Computed values

When hexagonal close-packed aluminum (at 5 gigapascals) is calculated with LDA (remark: doubtful: it includes the strain energy of another functional's geometry), the ΔH relative to BCC is -74.22 meV/atom.